Simulation summary

Zr3N2 in R-3c by r2SCAN => resistivity at 300 K of a square wire 8 nm wide in r2SCAN, with any correction for spin-orbit coupling 42.0 μΩ cm, Drude lifetime of the electrons at 300 K in r2SCAN, with any correction for spin-orbit coupling 11.6 fs, phonon-limited resistivity at 77 K by Ziman's formula 4.46 μΩ cm, plasma energy in r2SCAN, with any correction for spin-orbit coupling 3.08 eV, rise of the phonon-limited resistivity with temperature at 300 K in r2SCAN, with any correction for spin-orbit coupling 0.415 % per K, ratio of the highest to the lowest resistivity by direction in r2SCAN, with any correction for spin-orbit coupling 1.87
orthorhombic SrCaPb in Pnma by r2SCAN => formation energy -0.76 eV per atom